formula; symmetry; functional; remark; top zone-centre optical mode [1/cm]
Li-Ti-Rh-Sn compound LiTiRhSn; F-43m; DFT (LDA); without LO-TO splitting; 421